First-principles data

| compound | symmetry | functional | formation energy per atom [eV/atom] |
|---|---|---|---|
| Si3Te4 | R-3m | r2SCAN+rVV10 | 0.1 |